ISeY (space group Pmmn) by derived from a calculation of effective masses (r2SCAN on HSE06+D3's structure, without spin-orbit coupling) → mean hole mass within the layers in r2SCAN 0.79 mₑ
AlGeSe (space group R-3m) by derived from a calculation of effective masses (r2SCAN on HSE06+D3's structure, without spin-orbit coupling) → mean hole mass within the layers in r2SCAN 0.27 mₑ
MoTeSe (space group P63mc) by derived from a calculation of effective masses (r2SCAN on HSE06+D3's structure, without spin-orbit coupling) → mean hole mass within the layers in r2SCAN 0.79 mₑ
Br2InTl (space group Pmmn) by DFT-r2SCAN → mean hole mass within the layers in r2SCAN 0.43 mₑ
Cu3Ga3I8Te2 (space group C222) by derived from a calculation of effective masses (r2SCAN on HSE06+D3's structure, without spin-orbit coupling) → mean hole mass within the layers in r2SCAN 0.77 mₑ
Mo2Te6W (space group R3m) by derived from a calculation of effective masses (r2SCAN on HSE06+D3's structure, without spin-orbit coupling) → mean hole mass within the layers in r2SCAN 1.44 mₑ
BrLuSe (space group Pmmn) by derived from a calculation of effective masses (r2SCAN on HSE06+D3's structure, without spin-orbit coupling) → mean hole mass within the layers in r2SCAN 0.46 mₑ
ISSc (space group Pmmn) by DFT-r2SCAN → mean hole mass within the layers in r2SCAN 0.37 mₑ